Calculated properties

We ran optB88-vdW//rev-vdW-DF2 on an adlayer of atomic Si on Si/Ti-terminated C54-TiSi2(131) (axes a < b < c) (1.11 nm² cell) (remark: not checked against measurements) and found that its mean formation energy per adsorbate (17.2 per nm², against SiH4(g) and H2(g)) is -0.06 eV.
When an adsorbed O monomer on clean α-Al2O3(0001) is calculated with rev-vdW-DF2 (remark: the same calculation in r2SCAN+rVV10 missed its lab check on barriers), the hopping diffusion barrier in the easiest direction is 1.338 eV.
We ran r2SCAN+rVV10 on a Cl atom (in Cl2Si; bonded to Si) of reacted SiH2Cl2 (split into Cl2Si (on Ru) and 2 × H (on Ru)) on uncovered (0001) face of ruthenium (0.99 nm⁻² coverage) (remark: other products may be lower) and found that its bond length Cl-Si is 2.05 Å and its height above the adsorbate-free surface's top heavy atom is 3.7 Å.
We ran transition-state theory on optB88-vdW//r2SCAN+rVV10 on the reaction Hf(NMe2)4 → C8H23HfN4* + H* (by C-H scission; Hf(NMe2)4 = tetrakis(dimethylamido)hafnium) at a full inhibitor layer of butyl(dimethylamino)dimethylsilane (bound by SiMe2(nBu)(NMe2) → SiC8H20N* + ½ H2; 2.0 per nm²), less one molecule per cell, on clean (110) facet of W (1.48 nm² surface unit cell, gas-phase pressure of 10 Pa) (remark: not checked against measurements; assumes that the H is carried off; other bonds change too; with estimated vibrations) and found that its log10 of the net rate per site in s⁻¹, ignoring competing reactions (150 °C) is -3.9, its log10 of the net rate per site in s⁻¹, ignoring competing reactions (250 °C) is -4.4 and its log10 of the net rate per site in s⁻¹, ignoring competing reactions (350 °C) is -4.8.
When wurtzite-type ZnO with sodium substituted on 4.17% and indium on 4.17% of the cation sites (zero external stress, random alloy modelled by one Zn44Na2In2O48 SQS) is calculated with r2SCAN+rVV10, the effective coordination number of O is 3.9 and the mean bond length of O is 1.975 Å.
We ran r²SCAN on a free-standing 0.57 nm diameter [111] nanowire of RhAl (space group Pm-3m) (10 atoms per repeat, as Al5Rh5) and found that its mean change in bond length on relaxing from the ideal cut is -3.0 % and its largest distance between nuclei across the wire is 4.6 Å.
When an O atom (bonded to 1 Ga and 3 Zn; to 1 Ga and 2 Zn without the defect; 3.55 Å from the defect) at an O vacancy holding one H (charge +1; as H on metal; the missing O was bonded to 1 Ga and 2 Zn; nearest metals Ga at 1.7 Å, Zn at 1.8 Å, Zn at 2.4 Å, Zn at 3.3 Å and Zn at 3.4 Å) in amorphous InGaZnO4 of low density (5.53 g/cm³) is calculated with r²SCAN (remark: not checked against measurements; a learned potential made the glass; without the cell's charged background, about 0.2 eV higher per unit of positive charge; with the core hole its sign may differ), the initial-state O 1s binding-energy shift (relative to its element's mean in the defect-free film) is 0.16 eV and the initial-state O 1s binding-energy shift (relative to the same atom without the defect) is 0.52 eV.
We ran HSE on a Na_Ti center in tetragonal barium metatitanate (space group P4mm, #99) (remark: the perfect host is probably unstable at 0 K) and found that its lowest stable charge is -3 e.
When a Cl atom (bonded to 2 Zr of the surface) of reacted SiH2Cl2 (split into ClH2Si (on O and Zr) and Cl (on Zr)) on bare monoclinic ZrO2(-111) (coverage 0.75 per nm²) is calculated with PBEsol ΔSCF on r2SCAN+rVV10 geometries (remark: its lab check passed, but had no case like this; other products may be lower), the core-level Cl 2p3/2 binding energy (from the vacuum level of the adsorbate-free surface, calibrated to one measured line) is 203.38 eV.
We ran harmonic transition-state theory on optB88-vdW//rev-vdW-DF2 on the reaction SiCl3* → SiCl2* + Cl* on Mo(321) (remark: the same calculation in rev-vdW-DF2 missed its lab check on barriers; a reactant or product has no intact minimum; further bonds break past the saddle) and found that its log10 of the forward rate constant in s⁻¹ (200 °C) is 12.0, its log10 of the forward rate constant in s⁻¹ (300 °C) is 12.1 and its log10 of the forward rate constant in s⁻¹ (400 °C) is 12.2.
We ran HSE on Ru on Al's site in α-AlF3 (space group R-3c) and found that its emission width at 300 K (hole capture at charge -1) is 0.79 eV.
We ran PBEsol + defect scattering theory on a Ge_Co center in cobalt disilicide (space group Fm-3m, #225) (remark: not checked against measurements) and found that its residual resistivity in the dilute limit is 5.76 μΩ cm per at.%.